Computed values

Compound  System  Theory  Remark  Integrated s spin density within the atom's PAW sphere [electrons]  p-electron spin moment of the atom within its PAW sphere [electrons]
amorphous InGaZnO4 (a-InGaZnO4)  O atom (neighbours Ga at 1.84 Å (which has 4 O), Zn at 1.88 Å (4 O), In at 2.16 Å (6 O); 2.37 Å from the defect) at interstitial H (charge 0; as H on metal; nearest metals Zn at 2.0 Å, Ga at 2.3 Å, Ga at 2.5 Å, Zn at 2.6 Å and Zn at 2.7 Å)  HSE06 on r2SCAN geometries  a learned potential made the glass; the structure isn't a minimum in HSE06; this form is never the stable one in HSE06  0.004  0.094